First-principles data

Crystal; Symmetry; System; measured; Method; net magnetic moment μ [μB/atom]
cobalt monogermanide; Pm-3m; on the lattice of RuGe; -; DFT-PBE; 0.45
Pd2CoAl; P3m1; at 2.5 GPa; -; DFT (LDA); 0.30
PbCaRu2O6; I-42m; -; -; DFT-PBE; 0.34
VSeS; P-6m2; -; -; DFT (r2SCAN); 0.31
V2TaMoS8; P-6m2; -; -; DFT-PBEsol; 0.14
FeCoMnNi; Pmmm; +2% uniaxial strain along [100]; unstrained FeCoMnNi (fcc, Fm-3m): saturation moment per atom 0.19 μB (as-cast, not at 0 K); revTPSS; 1.20
vanadium(IV) oxide(R); -; spins alternating (001) planes; -; DFT-PBE; 0.00
MnCo2Pt3Ni2; P4mm; -; -; WC; 0.84
Cr2AlVSe6; R3; -; -; DFT-PBE; 0.80
zinc manganese oxide; Imma; -; -; DFT-PBE; 0.29
CdMnTe2; Pm; -; -; DFT-PBEsol; 0.00
Ni2Cu; I4/mmm; -; -; DFT-PBEsol; 0.31